PET-OMAD-S (machine-learned potential) predicts that a substitutional Ru impurity at the Ir site (Ru(Ir)) in IrGe4 (space group P3121) (1 out of 6) has a substitution energy of 0.31 eV.